{"formula": "Sr2HgB2O6", "sg": "R-3m", "case": "-3% biaxial strain in the (0001) plane", "xc": "DFT (r2SCAN)", "volume [Å³ per atom]": 12.7}
{"formula": "ordered In0.5Ga0.5Te", "sg": "R3m", "xc": "PBEsol+D3(BJ)", "formation energy [eV per atom]": -0.22}